otherwise H-saturated Si(110) surface, band of the rock of CH3 bonded to Ge (2 modes per cell) at the reacting site before the step CH3* + H* → CH4(g) (at two bonded surface atoms (Ge-CH3 and Ge-H)), 1.3 nm² per periodic cell | PBEsol | ω_harm (intensity-weighted mean): 758 cm^-1
reaction Zr(CH3O)(MeCp)2(CH3)* + H* → Zr(CH3O)(MeCp)2* + CH4* on Al-terminated D023-ZrAl3(110) | rev-vdW-DF2 | breaking Zr-C bond distance at the TS: 2.51 Å | d(C–H) at the transition state for the incipient bond: 1.44 Å | magnitude of the imaginary frequency at the transition state in the rigid-slab approximation: 990 cm^-1 | net atomic Bader charges summed over the adsorbate in the transition state: -0.60 e | zero-point vibrational energy correction to the forward reaction barrier: 0.06 eV